additional Mo atom in BPSG containing three B and two P atoms for every 14 Si atoms, for q = 0, averaged over cells with only the lowest-energy site of each counted by r²SCAN (remark: the glass is a bond-switching model) → electrons lost by Mo according to Bader charge analysis 2.09 e, net magnetic moment (spin) 0.0 μ_B
uncovered (110) face of molybdenum, surface Mo atom (bonded to 10 Mo, and to C of the adsorbate; level with the adsorbate-free surface's top heavy atom; one of 3 alike) beside intact adsorbed Mo(C6H6)2, areal coverage of 0.89 per square nanometer by r2SCAN on r2SCAN+rVV10 geometries (remark: partly dissociated, with a bond stretched by over 18%) → ground-state Bader charge of Mo 0.17 e, Q_Bader of Mo (final state, incl. core-hole charge) -0.28 e, spread of the Mo 3d5/2 initial-state shifts across like atoms (highest minus lowest) 0.17 eV
added Mo atom in a-SrTiO3, 0 charge state, average over supercells by r²SCAN (remark: a learned potential made the glass; an electronic state is unsure; a saddle is unconfirmed) → Bader charge of molybdenum (Mo) at the saddle point of the diffusion hop 0.98 e, net spin moment at the migration saddle point 0.0 μ_B, nearest-neighbor distance of Mo at the transition state of migration 1.87 angstrom, strain energy of the glass at the transition state of migration 6.75 eV
added Mo atom in a-Y2Si2O7, +2 charge state, average over supercells by r²SCAN (remark: a learned potential made the glass) → Bader charge of molybdenum (Mo) at the saddle point of the diffusion hop 1.39 e, net spin moment at the migration saddle point 4 μ_B, nearest-neighbor distance of Mo at the transition state of migration 2.13 angstrom, strain energy of the glass at the transition state of migration 3.20 eV